Simulation summary

trigonal I1 K1 Pt1 S6 in P-31c, no. 163 by PET-OMat-S (machine-learned potential) → bulk modulus B 19 GPa
hexagonal Hf1 Rh1 Si1 in P-62m, no. 189 by DFT (PBEsol) → density of states within about 0.2 eV of the Fermi energy 0.602 states/eV per atom
trigonal Fe1 Ni1 Pt1 in P3m1, no. 156, (0001)-plane biaxial strain: -0.5% by DFT (PBE) → density of states within about 0.2 eV of the Fermi energy 0.875 states/eV per atom, avg. Fermi velocity vF 4.010 10⁵ m/s, spin polarization near the Fermi level -58.42 %, largest atomic spin magnetic moment 2.818 μB, strain energy 0.814 meV per atom, mean biaxial stress (tension positive) -2.060 GPa
trigonal Be1 Se1 Te1 Zn1 in P3m1, no. 156 by DFT (PBE) → effective mass of electrons 0.15 mₑ
TaBSi2 in P3m1, on the lattice of TaBGe2 by DFT (r2SCAN) → lowest zone-center optical phonon frequency (negative if imaginary) 177.0 1/cm
cubic Co1 Cu1 Mn1 Pb1 in F-43m, no. 216 by DFT (PBE) → magnetic moment per atom 1.12 μB per atom
orthorhombic Mo1 S8 Ta2 V1 in Pmm2, no. 25 by PBE+D3(BJ) → density of states within about 0.4 eV of the Fermi energy 0.540 states/eV per atom
monoclinic Cd1 Pb1 Se2 in Cm, no. 8, using the PbCdS2 cell parameters by DFT (PBE) → effective mass of electrons 0.45 mₑ
tetragonal S2 Te1 Zn3 in I-4m2, no. 119 by DFT (PBE) → bulk modulus B 58 GPa
BaPd2SbBi in Pmm2, +1.2% biaxial strain in the (001) plane by SevenNet-0 (machine-learned potential) → V/N 26.5 Å³ per atom
PbCdTe2 in Cm by DFT (PBE) → avg. Fermi velocity vF 3.600 10⁵ m/s
orthorhombic As2 Ga3 Sb1 in Imm2, no. 44, (100)-plane biaxial strain: -3% by LDA (VWN) (remark: doubtful: the gap is so narrow that the bands may be crossed or inverted) → theoretical bandgap energy 0.10 eV